Calculated properties

Compound  Space group  System  Functional  Remark  Result
Nb2Co5Ir  I4/mmm  -  HSE06 hybrid DFT  -  DOS within ~0.4 eV of EF 0.384 states/eV per atom; alloy formation enthalpy from the Pm-3m parent compounds NbIr3 and NbCo3 17.70 meV per atom
Ca2Rh  I4/mcm, tetragonal  (101) face, film thickness 11.5 Å  r2SCAN+SOC  -  surface formation energy 0.74 J m-2
Ga12Al4AsN13P2  P3m1, trigonal  intermediate pair configuration  TM  doubtful: it includes the strain energy of another functional's geometry  pair interaction energy (negative = attractive) -1.717 eV
La8Sn5Te  I-4, tetragonal  neutral missing lanthanum atom (site 1 of 2), simulation box of 28 atoms  DFT (PBEsol)  -  DOS within ~0.4 eV of EF 0.753 states/eV per atom
In2Ga4As3Sb3  P31m  (10-10) surface, 19.1 Å film  DFT (PBEsol)  -  electron affinity 4.25 eV
Hf4Ti2Al3C3  C2/c, monoclinic  substitutional nitrogen impurity at the carbon site (site 2 of 2), 1 of 6 replaced  r2SCAN-L  -  DOS within ~0.4 eV of EF 0.358 states/eV per atom
CuIn3  P21/m  (010) surface, 3.9 Å film  HSEsol  -  E_vac − EF 4.19 eV
Ba4TeSI2  Cmmm, orthorhombic  -  PET-OMAD-S (machine-learned potential)  -  mean atomic volume 37.6 Å^3/atom
MoNiAl10  R-3, rhombohedral  -  r2SCAN meta-GGA  -  DOS within ~0.4 eV of EF 0.473 states/eV per atom
NaAg4Cl5  I4/mmm  (100) surface, 7.7 Å film  vdW-DF-cx  -  electron affinity 3.89 eV
MgAlGaHfO6  R3  -  MACE-MPA-0 (machine-learned potential)  -  single-crystal elastic constant C44 68.66 GPa; maximum zone-centre phonon frequency ω_max of the modelled cell 669.6 cm-1; alloy formation enthalpy from the R3 parent compounds MgGa2HfO6 and MgAl2HfO6 5.857 meV per atom; Poisson's ratio from the Hill-averaged bulk and shear moduli 0.289; vL (polycrystal) 6.561 km s⁻¹; polycrystalline shear wave velocity 3.572 km s⁻¹
MgHfCuZn  F-43m  neutral Mg vacancy, 32-atom cell, from the pure elements  r2SCAN+SOC  -  ΔEf 2.28 eV